{"compound": "trigonal YScGaN3", "space_group": "P3m1, No. 156", "method": "DFT (PBE)", "calculated smallest direct gap [eV]": 1.854}